DFT results

1. ZnInGaO4 in R3m, Co_i: r2SCAN d_min(Co–O), q = +2 2.03 angstrom, d_min(Co–O), q = +1 2.10 angstrom
2. Aurivillius-phase SrBi2Ta2O9 in Cmc21, interstitial Co: HSE06 d_min(Co–O), q = +5 1.78 angstrom, d_min(Co–O), q = +4 1.78 angstrom, d_min(Co–O), q = +3 1.83 angstrom, d_min(Co–O), q = +2 1.95 angstrom, d_min(Co–O), q = +1 1.94 angstrom